Simulation summary

Calculations on butylphosphonic acid adsorbed on amorphous RuO$_{2}$ film on Ru(0001) bearing 3.8 OH/nm² (model of the native oxide on Ru) (surface cell area 1.57 nm²) with r2SCAN+rVV10 (remark: not checked against measurements; a lower, reacted state exists; one patch of a glass that a learned potential made) yield a molecular adsorption energy (negative if bound) of -2.25 eV.

With ωB97M-V//r2SCAN+rVV10, we obtain for trimethylindium adsorbed on amorphous HfO2 with 6.7 OH per nm² (1.19 nm² cell) (remark: not checked against measurements; one patch of a glass that a learned potential made) a molecular adsorption energy (negative if bound) of -1.26 eV.